crystal	case	method	result
gas-phase reaction Hf(CH3)2Cp2 + cyclo[OSiH2OSiH2OSiH2OSiH2] → Hf(OSiH2OSiH2OSiH2OSiH2(cyclo[CHCHCHCHCH]))(CH3)2Cp	second reactant: a molecular model of a siloxane ring of four Si; surface modeled: silica	ωB97X-D3(BJ)	Hf-C distance (reacting bond in the first reactant) 2.50 Å; Hf-C Mayer bond order (reacting bond in the first reactant) 1.67; Hirshfeld charge on the Hf in the first reactant 0.53 e; Si-O distance (reacting bond in the second reactant) 1.63 Å; Si-O Mayer bond order (reacting bond in the second reactant) 1.12; Hirshfeld charge on the Si at the reaction site in the second reactant 0.5 e
the gas-phase reaction Hf(CH3)2Cp2 + SiH3OSiOSiH3 → Hf(Si(CH3)(OSiH3)2)(CH3)Cp2	second reactant: a molecular model of a twofold Si, which is a silylene; surface modeled: silica	ωB97X-D3(BJ)	Hf-C distance (broken bond, in the product) 3.88 Å; Hf-C Mayer bond order (broken bond, in the product) 0.00; Hf-Si distance (new bond in the product) 2.70 Å; Hf-Si Mayer bond order (new bond in the product) 0.84; Si-C distance (new bond in the product) 1.88 Å; Si-C Mayer bond order (new bond in the product) 1.16